We ran TASK on r²SCAN geometries on Ge-doped AlN (P63mc, 1.39% of Al sites substituted, 6.7×10²⁰ cm⁻³) (periodic array of neutral dopants, at the undoped r2SCAN lattice, no spin-orbit coupling) (remark: not checked against measurements) and found that its theoretical mean height above the valence band edge of the minority-spin impurity band in the forbidden gap is 5.29 eV, its theoretical low-energy edge of the spin-minority impurity band (IB) in the forbidden gap, measured from the VB top is 5.14 eV, its theoretical top of the spin-down (minority) in-gap impurity band, referenced to the valence band top is 5.34 eV, its minority-spin (↓) in-gap IB filling is 0.0 %, its dopant (Ge) contribution to the spin-minority defect band in the gap is 36 % and its total projected weight on Ge's neighbors of the in-gap impurity states in the minority spin channel is 47 %.
We ran HSE06 on r²SCAN+rVV10 geometries on the 2H polytype of WSe2 (P63/mmc) with vanadium replacing 12.5% of the tungsten (2.0×10²¹ dopant atoms per cm³) (bulk layered crystal, periodic array of neutral dopants, at the undoped r2SCAN+rVV10 lattice, no spin-orbit coupling) (remark: not checked against measurements; the valence band edge is ill-defined) and found that its theoretical mean height above the valence band edge of the minority-spin impurity band in the forbidden gap is 0.27 eV, its theoretical low-energy edge of the spin-minority impurity band (IB) in the forbidden gap, measured from the VB top is 0.17 eV, its theoretical top of the spin-down (minority) in-gap impurity band, referenced to the valence band top is 0.69 eV, its minority-spin (↓) in-gap IB filling is 0.0 %, its dopant (V) contribution to the spin-minority defect band in the gap is 18 % and its total projected weight on V's neighbors of the in-gap impurity states in the minority spin channel is 16 %.